DFT results

crystal	space group	system	functional	remark	result
Y2O3	-	As interstitial migration, bixbyite, +3 charge state	CCSD(T) embedded in RPA+	this method missed its lab check	activation energy for 3D migration 2.14 eV
ZnSe	-	B interstitial migration, zinc-blende, +3 charge state	RPA+ on HSE06's orbitals	this method missed its lab check	activation energy for 3D migration 1.04 eV
Si3N4	-	Be interstitial migration, β-phase, +2 charge state	r2SCAN	this method missed its lab check	[0 0 1] migration barrier 0.32 eV
Si2N2O	Cmc21	Pt interstitial migration, orthorhombic, neutral	HSE06	-	[0 0 1] migration barrier 0.70 eV